First-principles data

Task: estimate the MACE-MPA-0 (machine-learned potential) result for GaSbTa2O8 [P2].
Answer: V/N 12.4 A^3/atom

Q: What does LDA give for Zr2Ti2SiGe [Imma]?
A: The DOS near EF (about ±0.4 eV) is 0.854 states/eV per atom.

Task: estimate the r2SCAN result for ZrS [P4/nmm].
Answer: lattice parameter along the a axis 3.600 Å, c 5.555 Å, ρ 5.687 g cm⁻³, average nearest-neighbor distance 2.622 Å, smallest first-neighbour distance of zirconium 2.622 Å and largest Zr–ligand distance in the first coordination shell 2.866 Å
As measured, ZrS (P4/nmm) has a = 3.55, c = 6.31 Å (tetragonal).

Q: What does HISS give for Sn6SSeTe4 [P3m1]?
A: The calculated Eg^dir is 0.474 eV.

Q: What does PBEsol give for TiMo3Si2C6 [P3m1] (under uniaxial strain of +1.5% in the [0001] direction)?
A: The V/N is 11.9 A^3/atom.

Task: estimate the HSE06 result for TiZnIn2 [P4/mmm] (at the lattice parameters of ScZnIn2).
Answer: DOS near EF (about ±0.2 eV) 0.299 states/eV per atom

Q: What does TASK give for NaAg3ZrSe4 [P-43m]?
A: The hole eff. mass (directional harmonic avg.) is 0.722 m0.

Task: estimate the r2SCAN+SOC result for HgZn4SeTe4 [Cm].
Answer: calculated Eg^dir 0.743 eV

Q: What does HISS give for VTe2 [P-3m1] (shear strain of +2.4% between the [1-100] and [0001] directions)?
A: The magnetic moment per atom is 0.54 μ_B/atom.

Task: estimate the r2SCAN+D4 result for Li2TlBiO4 [I-42m].
Answer: electron effective mass 0.86 m0

Task: estimate the r2SCAN result for PbBiO2F [P21/m].
Answer: calculated band gap 2.67 eV

Q: What does HSE06+D3(BJ) give for ZrSn2S4Se2 [P3m1] (under uniaxial strain of +1.5% in the [11-20] direction) (remark: without LO-TO splitting)?
A: The highest-frequency Γ mode without LO–TO splitting is 361 cm^-1.

Q: What does PBEsol give for MoC [Cmcm] (at 8 gigapascals)?
A: The V/N is 10.4 A^3/atom.

Task: estimate the HSE06 result for Sn2Cd2SSe3 [R3m].
Answer: calculated band gap 0.33 eV

Q: What does r2SCAN give for K3HCl2 [P-3m1] (remark: doubtful)?
A: The hole eff. mass (directional harmonic avg.) is 5.408 m0.

Task: estimate the HSE12s result for L21 MnNi2Ga (remark: doubtful; without LO-TO splitting).
Answer: highest-frequency Γ mode without LO–TO splitting 248 cm^-1